RPBE at r2SCAN's lattice gives Al on Si's site in HfSiO4 in I41/amd (charge -1, D2d symmetry, local vibrational mode: the only one, 2-fold degenerate, in a phonon gap) (remark: its lab check passed, but had no case like this) a harmonic vibrational wavenumber of 834 cm-1.
B3LYP-D4/C-PCM predicts that the third transition state in the aqueous cleavage of the Ge-Ge bond of Ge(GeH3)(OH)2-GeH3 (a cluster model of germanium) by H2F3⁻ (3 further explicit waters, etchant at 1 mol/L, associative path; at this point: 2 H transfers) has an interatomic distance r(Ge-Ge) for the bond to the departing group of 4.161 angstrom and an abs(ν_imag) of 1236 cm-1.
r2SCAN-D4//ωB97X-D3(BJ) gives the gas-phase dissociation CHF2CH2 → CHF2CH + H (parent molecule: 2,2-difluoroethyl radical) (remark: not checked against measurements) a dissociation energy at 0 K of 4.60 eV.
PBE0-D3(BJ)//ωB97X-D3(BJ) gives the vapor-phase oxidative addition (OA) step CuI + HCl → CuHClI (remark: the same calculation in ωB97M-V missed its lab check on activation energies) a ΔH‡(298 K) relative to separated reactants on the triplet surface of 213.5 kJ mol⁻¹.
ωB97M-V/C-PCM//B3LYP-D4 gives the aqueous cleavage of the Si-F bond of Si(OSiH3)3-F (a cluster model of fluorinated SiO2) by HO2⁻ (keeping its O-O bond) (3 further explicit waters, etchant at 1 mol/L, associative path) (remark: this method missed its lab check) a G(reactant complex) − G(separated reactants) at 25 °C of 23.5 kJ mol⁻¹, a free energy of the adduct intermediate relative to the isolated reactants at 25 °C of -22.2 kJ mol⁻¹, a Gibbs free energy of TS2 (Si–F bond cleavage) relative to the separated reactants at 25 °C of 11.1 kJ mol⁻¹ and a G(product complex) − G(separated reactants) at 25 °C of -5.6 kJ mol⁻¹.
RPBE//r2SCAN+rVV10 predicts that the reaction In (adatom) + Si (top layer) → In (top layer) + Si (adatom) (an adatom's exchange into the top layer) on clean Si(001)-(2×1) surface, εxx = εyy = −3.0% (2.22 nm² cell) (remark: not checked against measurements) has a reaction energy, E(products) − E(reactants) of 1.10 eV.
r2SCAN-D4//ωB97X-D3(BJ) predicts that the gas-phase reaction Si(CH3)3(NHSi(CH3)3) + HOSiH2OSiH2OH → Si(CH3)3(OSiH2OSiH2OH) + Si(CH3)3(NH2) (second reactant: a molecular model of a pair of neighbouring silanols; surface modeled: silica) (remark: not checked against measurements; a proton relay through the neighboring OH wasn't searched, and can be far lower) has an activation enthalpy at 298 K relative to the separated reactants on the singlet surface of 45.9 kJ mol⁻¹.
PBE0-D3(BJ)//ωB97X-D3(BJ) gives the gas-phase dissociative electron attachment e⁻ + Rh(MeCp)(cod) → Rh(MeCp)⁻ + cod (cod: 1,5-cyclooctadiene) (remark: not checked against measurements) a thermodynamic threshold energy at 0 K of 3.06 eV.